Simulation summary

tungsten [No. 229], random substitution of tungsten by silver, 3.0 per 100 lattice sites | r2SCAN on PBEsol geometries | rough share of the projected density of states at the Fermi level (on W) 98 % | rough share of the projected density of states at the Fermi level (on Ag) 2 %